DFT results

Within r²SCAN, ordered Zr0.5Ti0.5Si (space group P21/m) is found to have a G-modulus of 98.2 GPa, an elastic modulus of 242 GPa, a Poisson's ratio (μ) of 0.23, a calculated density of 4.98 g/cm3, a bulk modulus under hydrostatic loading of 149 GPa and an AU of 0.37.
Sr6Pd2Cu (space group C2/m) was studied in r2SCAN+rVV10, where its G-modulus equals 8.3 GPa, its elastic modulus equals 21.7 GPa, its Poisson's ratio (μ) equals 0.31, its calculated density equals 3.80 g/cm3, its bulk modulus under hydrostatic loading equals 18.3 GPa and its AU equals 0.28.
K2Nd2IrO7 (space group R-3c) was studied in r²SCAN, where its G-modulus equals 42.0 GPa, its elastic modulus equals 108 GPa, its Poisson's ratio (μ) equals 0.29, its calculated density equals 6.29 g/cm3, its bulk modulus under hydrostatic loading equals 84.3 GPa and its AU equals 0.17.
Rh4WZn3 (space group P4/mmm) was studied in r²SCAN, where its G-modulus equals 77.7 GPa, its elastic modulus equals 209 GPa, its Poisson's ratio (μ) equals 0.34, its calculated density equals 12 g/cm3, its bulk modulus under hydrostatic loading equals 222 GPa and its AU equals 1.1.
Within r²SCAN, AsBa4Pt (space group I4/mcm) is found to have a G-modulus of 9.3 GPa, an elastic modulus of 24.8 GPa, a Poisson's ratio (μ) of 0.34, a calculated density of 5.70 g/cm3, a bulk modulus under hydrostatic loading of 25.1 GPa and an AU of 3.0.
La2Pt8Sb (space group Amm2) was studied in r²SCAN, where its G-modulus equals 41.7 GPa, its elastic modulus equals 115 GPa, its Poisson's ratio (μ) equals 0.38, its calculated density equals 14.9 g/cm3, its bulk modulus under hydrostatic loading equals 156 GPa and its AU equals 1.0.
SrCaGe (space group Pnma) was studied in r²SCAN, where its G-modulus equals 24.4 GPa, its elastic modulus equals 59.8 GPa, its Poisson's ratio (μ) equals 0.22, its calculated density equals 3.63 g/cm3, its bulk modulus under hydrostatic loading equals 35.9 GPa and its AU equals 0.19.
NbNi2Pd (space group Pmmn) was studied in r²SCAN, where its G-modulus equals 69.2 GPa, its elastic modulus equals 188 GPa, its Poisson's ratio (μ) equals 0.36, its calculated density equals 9.98 g/cm3, its bulk modulus under hydrostatic loading equals 223 GPa and its AU equals 0.94.
CoHf3Mn2 (space group Pmmm) was studied in r²SCAN, where its G-modulus equals 71.2 GPa, its elastic modulus equals 181 GPa, its Poisson's ratio (μ) equals 0.27, its calculated density equals 12 g/cm3, its bulk modulus under hydrostatic loading equals 131 GPa and its AU equals 0.07.
Cu2IrMg3Y3 (space group P-62m) was studied in r²SCAN, where its G-modulus equals 23.6 GPa, its elastic modulus equals 63.6 GPa, its Poisson's ratio (μ) equals 0.35, its calculated density equals 5.71 g/cm3, its bulk modulus under hydrostatic loading equals 69.8 GPa and its AU equals 0.21.
Within r²SCAN, chromium monogermanide (space group Amm2) is found to have a G-modulus of 71.7 GPa, an elastic modulus of 167 GPa, a Poisson's ratio (μ) of 0.16, a calculated density of 6.39 g/cm3, a bulk modulus under hydrostatic loading of 81.5 GPa and an AU of 0.12.
Within r²SCAN, Al4Fe3Pd (space group P2/m) is found to have a G-modulus of 72.3 GPa, an elastic modulus of 183 GPa, a Poisson's ratio (μ) of 0.27, a calculated density of 6.09 g/cm3, a bulk modulus under hydrostatic loading of 131 GPa and an AU of 2.0.
Within r²SCAN, Al6ScY2 (space group P6/mmm) is found to have a G-modulus of 67.4 GPa, an elastic modulus of 158 GPa, a Poisson's ratio (μ) of 0.17, a calculated density of 3.53 g/cm3, a bulk modulus under hydrostatic loading of 78.5 GPa and an AU of 0.50.
Within r²SCAN, ClGdO3Ti (space group C2/m) is found to have a G-modulus of 42.6 GPa, an elastic modulus of 112 GPa, a Poisson's ratio (μ) of 0.31, a calculated density of 5.23 g/cm3, a bulk modulus under hydrostatic loading of 94.8 GPa and an AU of 0.50.
AuF6Ir (space group P-1) was studied in r²SCAN, where its G-modulus equals 10.7 GPa, its elastic modulus equals 28.6 GPa, its Poisson's ratio (μ) equals 0.34, its calculated density equals 7.34 g/cm3, its bulk modulus under hydrostatic loading equals 25.9 GPa and its AU equals 5.7.
Y2NiPd (space group P21/m) was studied in r²SCAN, where its G-modulus equals 24.4 GPa, its elastic modulus equals 66.6 GPa, its Poisson's ratio (μ) equals 0.37, its calculated density equals 6.73 g/cm3, its bulk modulus under hydrostatic loading equals 81.6 GPa and its AU equals 1.3.